Simulation summary

- YMn2Ge2 (yttrium manganese germanide) (I4/mmm), (100) surface plane, 3.9 Å film: PBEsol+DMFT maximum dynamically screened moment of a d shell in the paramagnetic state 3.093 μ_B, largest unscreened (instantaneous) d-shell local moment 3.342 μ_B
- Sc$_{3}$FeAg$_{2}$ (Cmmm): HSE06 density of states N(E) averaged over approximately E$_{F}$ ± 0.4 eV 0.564 states/eV per atom
- tantalum monoxide (TaO) (Pm$\bar{3}$m): r²SCAN lattice constant a 4.208 angstrom
- Ti$_{2}$HgBr$_{4}$ (C2/m), (010) surface plane, 6.9 Å thick film: MS0 (remark: doubtful: it includes the strain energy of another functional's geometry) γ$_{surf}$ 0.2 J/m2
- BaSr$_{2}$Zn, (110) film, ≈8-Å-thick layer with the outermost Ba substituted by K, indices in the ordered crystal's lattice basis: HSE12s+SOC calculated E$_{gap}$ 0.0 eV
- TlIrCrO6 (P312), neutral Cu interstitial, 27-atom cell: PBEsol (remark: doubtful) greatest distance moved by any host atom 0.217 angstrom
- MnCoGe (P63/mmc), (10-10) surface, 13.9 Å film: HSE06 (remark: doubtful: it includes the strain energy of another functional's geometry) γ$_{surf}$ 1.4 J/m2
- YSeF (P63/mmc), As substituting for Se, 1 in 8: HSE06 (remark: doubtful: the cells may be in different spin or electronic states, so their differences needn't come from the stated change) calculated largest energy gap near the Fermi level 1.432 eV
- NiAl5 (P4/mmm), (110) surface, 5.9 Å film: r²SCAN γ$_{surf}$ 1.3 J/m2
- Mg$_{4}$In$_{3}$Ga$_{2}$ (C2/m), neutral Mg-on-In antisite (next to 4 In and 8 Mg), 36-site supercell: r²SCAN mean radial shift ⟨Δr⟩ of the defect's first neighbours (negative if inward) -0.018 angstrom, greatest distance moved by any host atom 0.119 angstrom
- Rh$_{2}$CoNi$_{5}$Ag$_{4}$ (P1): HSE06 (remark: doubtful: it includes the strain energy of another functional's geometry) E$_{mix}$ (ref. RhCo$_{3}$Ag$_{2}$ and RhNi$_{3}$Ag$_{2}$, both Cm) -2.814 meV atom⁻¹
- IrPtNi$_{2}$Si$_{4}$ (Pm), As at the Si position (next to 2 Ir, 2 Ni, 2 Pt and 2 Si), 6.25% As substitution: TPSS density of states N(E) averaged over approximately E$_{F}$ ± 0.4 eV 0.288 states/eV per atom